Simulation summary

- c-boron nitride, Cᵢ center, charge state -1, 1 unpaired electron: r2SCAN C self-force constant along the softest principal axis 14.6 eV/Å², on-site force constant of C along the intermediate principal axis 63.6 eV/Å², on-site IFC of C (stiffest axis) 79.9 eV/Å²